## PbFeBa$_2$O$_6$ [Fm$\bar{3}$m]
PBEsol+DMFT results
remark: not the ground state
calculated bandgap: 0.00 eV

## C5H8N4O4 [Cc], at 4 GPa
rVV10 results
calculated bandgap: 2.92 eV

## C$_6$H$_8$F$_4$Hg$_2$N$_2$ [P$\bar{1}$]
rVV10 results
calculated bandgap: 2.18 eV

## AlIn$_2$Sb$_3$ [I4/mmm], +3% strain along the [110] axis, no transverse cell relaxation
r2SCAN meta-GGA results
calculated bandgap: 0.00 eV